Simulation summary

When monoclinic Zn7Au2Pd2 (space group #12) is calculated with DFT (r2SCAN), the avg. Bader vol. (Pd) is 18.2 Å³, the avg. Bader vol. (Au) is 21.5 Å³ and the avg. Bader vol. (Zn) is 13.1 Å³. We ran DFT (r2SCAN) on tetragonal Pt2FeCr (space group #119) and found that its real part of the dielectric function at 633 nm is -2.0 and its Im(ε) at 633 nm is 31. We ran r2SCAN+U on tetragonal Co2NiF6 (space group #136) and found that its Ni–F nearest-neighbor distance is 2.00 Å and its Co–F nearest-neighbor distance is 2.02 Å. When tetragonal Ru5V4Zr (space group #123) is calculated with DFT (r2SCAN), the mean atomic volume is 14.2 Å3/atom. We ran r2SCAN+rVV10 on monoclinic Sn2InBi3Se8 (space group #12) and found that its C11 is 52.8 GPa, its C12 is 32.6 GPa, its C13 is 21.4 GPa, its C22 is 86.6 GPa, its C23 is 23.3 GPa and its C33 is 47.9 GPa. When orthorhombic AlAg3Ba (space group #63) is calculated with DFT (r2SCAN), the C11 is 74.5 GPa, the C12 is 47.7 GPa, the C13 is 40.2 GPa, the C22 is 83.0 GPa, the C23 is 33.4 GPa and the C33 is 74.3 GPa. We ran r2SCAN+rVV10 on Rb2NpCl4F2 (space group C2/m) and found that its electron m* (∥ b) is 3.9 mₑ. We ran hybrid DFT (HSE06) on rhombohedral RuIn3Na4O8 (space group #166) and found that its largest absolute integrated magnetization in any Ru atomic sphere is 0.70 μB. We ran DFT (r2SCAN) on BaCa2LaPd (space group P4/mmm) and found that its unscreened Drude ħω_p is 2.39 eV, its minimum unscreened plasma energy over polarizations is 2.17 eV, its lowest-energy plasmon is 9.47 eV, its −ε_1/ε_2 at 633 nm is 0.31, its solar absorptivity of the opaque material is 43 % and its luminous transmittance T_lum for a 10 nm thin film is 40 %. We ran r2SCAN+U on monoclinic Al2PuCmO6 (space group #8) and found that its Al 3p orbital occupancy per atom is 0.6, its VBM-referenced center of mass of the occupied Al 3p partial DOS is -6.37 eV, its Pu 6d orbital occupancy per atom is 1.2, its VBM-referenced center of mass of the occupied Pu 6d partial DOS is -5.24 eV, its Pu 5f orbital occupancy per atom is 5.2 and its VBM-referenced center of mass of the occupied Pu 5f partial DOS is -1.12 eV. We ran r2SCAN+rVV10 on Sr4N2Br (space group R-3m) and found that its luminous transmittance T_lum for a 10 nm thin film is 76 %, its width of the hyperbolic frequency range is 0.58 eV and its average interband contribution to Im(ε) in the 800–2500 nm range is 0.09. When Ce2SiO4Se (space group Pbcm) is calculated with r2SCAN+U, the Pugh's ductility index (B/G) is 2.04, the P-wave velocity V_P is 5.44 km/s, the transverse sound velocity is 2.96 km/s, the average sound speed v_avg is 3.31 km/s, the Debye temperature (Θ_D) is 392 K and the minimum phonon thermal conductivity is 1.0 W/(m K).